Calculated properties

[DFT-LDA] Ca₃Sb₂S₄Te₂ [R3̄m], P-on-S substitution (next to 3 Ca and 3 Sb), 1 out of 16 (remark: doubtful: it includes the strain energy of another functional's geometry): substitution energy = 2.09 eV
[DFT (PBEsol)] chalcopyrite ZnSnN2 [I-42d], Se substituting for N, 1 in 16: substitution energy = 0.99 eV
[mBEEF] Pt₂SrB [P3₂12], Ga-on-B substitution, 1 out of 9 (remark: doubtful: it includes the strain energy of another functional's geometry): substitution energy = -0.75 eV
[r2SCAN+rVV10+SOC] Hf₅Ge₃ [P6₃/mcm], W-on-Hf substitution (8-fold site), 1 out of 20 (remark: doubtful: it includes the strain energy of another functional's geometry): substitution energy = 1.06 eV
[DFT (PBEsol)] ordered FeGa₀.₂₅Al₀.₇₅ [Pmmm], Ru-on-Fe substitution (next to 8 Al), 1 out of 16: substitution energy = -0.49 eV
[PET-OMat-S+D3(BJ) (machine-learned potential)] I [C2], Te substituting for I (site 3 of 4), 1 in 24: substitution energy = 0.61 eV
[DFT (PBEsol)] CuUSb [P6₃/mmc], Ta-on-U substitution, 1 out of 12: substitution energy = 0.73 eV
[r2SCAN meta-GGA] RhBaSbO₆ [P312], Pd-on-Rh substitution, 1 out of 6: substitution energy = 1.30 eV
[HSE06 hybrid DFT] Cu₂MgSiTe₄ [I4̄2m], Ga-on-Si substitution, 1 out of 4 (remark: doubtful: it includes the strain energy of another functional's geometry): substitution energy = -0.24 eV
[r2SCAN+SOC] Nb6RuAu [Pm-3], Ag substituting for Au, 1 in 4: substitution energy = 1.46 eV
[BLYP] CuNb2Se6, Sb substituting for Se (site 2 of 3) in a sheet, 1 in 18 (remark: doubtful: it includes the strain energy of another functional's geometry): substitution energy = 1.38 eV
[PET-OMat-S (machine-learned potential)] Al₄Nb₂La [I4/mmm], vanadium-on-Nb substitution, 1 out of 8: substitution energy = 0.46 eV
[DFT (PBEsol)] LiNbO3-type TaLiO₃, Ge-on-O substitution, 1 out of 24: substitution energy = 9.12 eV
[MACE-MPA-0 (machine-learned potential)] LaY3O6 [R3], Sr substituting for La, 1 in 4: substitution energy = 2.29 eV
[HSE06 hybrid DFT] Zn₁₁Ca [I4₁/amd], Ga-on-Zn substitution (site 3 of 3), 1 out of 22: substitution energy = 0.11 eV
[HSE06 hybrid DFT] cubic Laves phase Co₂Nb, Mg-on-Nb substitution, 1 out of 8 (remark: doubtful: it includes the strain energy of another functional's geometry): substitution energy = -11.29 eV
[r2SCAN meta-GGA] Ba5Nb4O15 [P-3m1], Ir substituting for Nb (6-fold site), 1 in 4 (remark: doubtful): substitution energy = 8.22 eV
[DFT (PBEsol)] MnIn₂TeO₈ [Cmmm], Pb-on-In substitution, 1 out of 4 (remark: doubtful): substitution energy = 1.95 eV
[r2SCAN meta-GGA] Hg₂Cd₃Se₄Te [P1], Al-on-Hg substitution (next to 2 Se and 2 Te), 1 out of 6: substitution energy = -0.71 eV
[SevenNet-0 (machine-learned potential)] Sn₂Ta [I4/mcm], Ga-on-Sn substitution, 1 out of 16: substitution energy = 0.01 eV
[DFT (PBEsol)] Li2CdSiO4 [Pmn21], Sb substituting for Si, 1 in 4 (remark: doubtful: two programs disagree under PBEsol): substitution energy = 6.16 eV
[DFT (PBEsol)] Pd13B2 [P-1], Pt substituting for Pd (site 6 of 7), 1 in 26: substitution energy = 0.02 eV
[r2SCAN meta-GGA] Cd₇S₆Se [R3m], Te-on-S substitution (site 2 of 6), 1 out of 18: substitution energy = 0.74 eV
[DFT (PBEsol)] In₃PtY₄ [P4/mmm], Pd-on-Pt substitution, 1 out of 4: substitution energy = 0.56 eV